Computed values

rhombohedral Ca-Au-In-Pb compound Ca4AuInPb2 (space group #166)
functional: DFT-HSE06
calculated band-gap energy: 0.0 eV

tetragonal Cs5PdAuO2 (cesium palladium gold oxide) (space group #123)
functional: DFT-HSE06
calculated band-gap energy: 0.7 eV

tetragonal Y2PtSi2 (yttrium platinum silicide) (space group #127)
functional: DFT-HSE06
calculated band-gap energy: 0.0 eV

K3ScS3 (space group C2/m)
functional: DFT-HSE06
calculated band-gap energy: 3.6 eV

orthorhombic BaYb2Se4 (barium ytterbium selenide) (space group #62)
functional: DFT-HSE06
calculated band-gap energy: 1.2 eV

monoclinic Li2YReN4 (lithium yttrium rhenium nitride) (space group #5)
functional: DFT-HSE06
calculated band-gap energy: 3.4 eV

Mg2NiPdGe2 (space group Ibam)
functional: DFT-HSE06
calculated band-gap energy: 0.0 eV

rhombohedral Sc2LiSbO6 (space group #146)
functional: DFT-HSE06
calculated band-gap energy: 5.7 eV

orthorhombic chromium(II) orthosilicate (space group #70)
functional: GW (G0W0 from r²SCAN)
calculated band-gap energy: 4.0 eV

orthorhombic Ba-Zn-Ga compound Ba3Zn2Ga9 (space group #71)
functional: DFT-r2SCAN
calculated band-gap energy: 0.0 eV

cubic Zr-Ir-Au compound Zr4IrAu (space group #216)
functional: DFT-r2SCAN
calculated band-gap energy: 0.0 eV

monoclinic Na2DyTmTe4 (sodium dysprosium thulium telluride) (space group #10)
functional: r²SCAN+rVV10
remark: 4f levels left out
calculated band-gap energy: 1.4 eV

orthorhombic C2H3N3O5SZn2 (space group #62)
functional: DFT-HSE06
calculated band-gap energy: 6.5 eV

trigonal KSrUBr6 (potassium strontium uranium bromide) (space group #163)
functional: DFT-HSE06
calculated band-gap energy: 3.3 eV

orthorhombic calcium copper arsenate hydroxide (space group #19)
functional: DFT-r2SCAN
calculated band-gap energy: 1.3 eV

AgInTiS3 (space group Cmcm)
functional: DFT-HSE06
calculated band-gap energy: 0.4 eV

cubic Tl2CaNiF6 (thallium calcium nickel fluoride) (space group #225)
functional: DFT-HSE06
calculated band-gap energy: 5.2 eV

tetragonal Ni-Pt-Au compound NiPt2Au (space group #123)
functional: DFT-r2SCAN
calculated band-gap energy: 0.0 eV

NaPuSiS4 (space group P-1)
functional: DFT-r2SCAN
calculated band-gap energy: 0.8 eV

rhombohedral Ba4ZrSe6 (barium zirconium selenide) (space group #167)
functional: DFT-HSE06
calculated band-gap energy: 2.3 eV

monoclinic C12H10Cl2HgN4O2 (space group #13)
functional: DFT-HSE06
calculated band-gap energy: 3.9 eV

monoclinic gallium niobate (space group #12)
functional: GW (G0W0 from r²SCAN)
calculated band-gap energy: 5.7 eV

Cu2V6O15 (space group P-1)
functional: DFT-HSE06
calculated band-gap energy: 0.0 eV

monoclinic NiPdSe3 (nickel palladium selenide) (space group #11)
functional: DFT-HSE06
calculated band-gap energy: 0.0 eV

trigonal BiYO2S (space group #156)
functional: DFT-HSE06
calculated band-gap energy: 3.3 eV

monoclinic Hg2PdBr8 (mercury palladium bromide) (space group #12)
functional: r²SCAN+rVV10
calculated band-gap energy: 0.9 eV

rhombohedral Li12UN6 (lithium uranium nitride) (space group #148)
functional: DFT-HSE06
calculated band-gap energy: 2.6 eV

Cs2Cu3CoF12 (space group C2/m)
functional: DFT-HSE06
calculated band-gap energy: 0.1 eV

monoclinic C12H14CoF2N2O8 (space group #12)
functional: DFT-HSE06
calculated band-gap energy: 3.8 eV

monoclinic Ba2CrUS6 (barium chromium uranium sulfide) (space group #12)
functional: DFT-HSE06
calculated band-gap energy: 1.7 eV

KCu2InCl6 (space group R-3)
functional: DFT-HSE06
calculated band-gap energy: 2.9 eV

monoclinic AlAgSeS (space group #9)
functional: GW (G0W0 from r²SCAN)
calculated band-gap energy: 3.0 eV